Simulation summary

formula & space group & system & method & volume per atom [A^3/atom] \\
\hline
monoclinic Te2O2SeS & Pm & - & LDA & 17.6 \\
tetragonal Li3Hg2In3Te8 & P-4 & - & PBEsol & 32.9 \\
rhombohedral ThCdNAs & R-3m & - & PET-OMat-S (machine-learned potential) & 21.2 \\
orthorhombic CsAuMgTe2 & Cmme & - & r2SCAN & 36.4 \\
cubic MnAu2Ga & Fm-3m & - & MACE-MPA-0 (machine-learned potential) & 16.8 \\
RbTl3Si2Se6 & P1 & - & r2SCAN & 31.1 \\
cubic Li2PtIn & F-43m & - & LDA & 15.2 \\
tetragonal BaMg2Ag4 & I4/mmm & - & r2SCAN & 22.4 \\
Hg2STe & P-4m2 & +2% biaxial strain in the (001) plane & PBEsol & 30.2 \\
tetragonal CuAuSn & I4/mmm & - & r2SCAN+SOC & 18.0 \\
tetragonal SrNa2SiTe4 & I-42m & - & HSE06 & 34.2 \\
hexagonal Rb2CdZnAs2 & P-6m2 & - & BEEF-vdW & 32.9 \\
triclinic NbAsP & P-1 & - & PBEsol & 16.8 \\
rhombohedral BeCdZn2S4 & R3m & - & r2SCAN & 19.6 \\
rhombohedral CsInO2 & R-3m & - & PBEsol & 16.7 \\
orthorhombic YLu3Zr2P6 & Amm2 & - & r2SCAN & 20.3 \\
monoclinic IrSbP & P21/c & (001) in-plane biaxial strain of +3% & r2SCAN+SOC & 19.5 \\
orthorhombic KNa2P & Pmmn & (001) in-plane biaxial strain of +0.75% & HSE06 & 28.2 \\
LaTiCu2Ga & I-4m2 & - & HSE06 & 19.0 \\
rhombohedral GaAl3AsSb3 & R3m & uniaxially strained by -3% along [1-100] & r2SCAN & 27.2 \\
orthorhombic B5N3PAs & Imm2 & - & r2SCAN & 8.3 \\
monoclinic MgCd2SeSTe & Cm & (001) in-plane biaxial strain of +2% & HSE06 & 29.4 \\
orthorhombic Mg3Hf2TiIr3Al3 & Imm2 & (001) in-plane biaxial strain of +0.75% & PBEsol & 15.8 \\
Ge2Si & I41/amd & +2% biaxial strain in the (110) plane & LDA & 21.9 \\